gaseous HfCl4(thf), name: tetrachloro(tetrahydrofuran)hafnium
functional: binary-encounter-Bethe (BEB) theory on G0W0 levels//ωB97X-D3(BJ)
remark: not checked against measurements
Maxwellian electron-impact ionization rate coefficient at T_e = 2 eV: 5.2e-16 m³/s
Maxwellian electron-impact ionization rate coefficient at T_e = 3 eV: 5.1e-15 m³/s
Maxwellian electron-impact ionization rate coefficient at T_e = 5 eV: 3.7e-14 m³/s
Maxwellian electron-impact ionization rate coefficient at T_e = 10 eV: 2e-13 m³/s

hexagonal La2O3 in P-3m1, Hf on La's site next to interstitial O, charge -1, atom: O with 1 Hf at 1.95 Å, 1 O at 2.42 Å and 3 La at 2.52 to 2.53 Å, part of the defect
functional: PBEsol ΔSCF on r2SCAN geometries
remark: such values missed their lab check
O 1s core-level shift with respect to the site-averaged pristine bulk value: -0.42 eV